| crystal | symmetry | functional | remark | density of states within about 0.2 eV of the Fermi energy [states/eV per atom] |
|---|---|---|---|---|
| CaCrF6 | R-3m | DFT-r2SCAN | doubtful: the run may have ended in a false, metastable or unconverged electronic or spin state | 0.562 |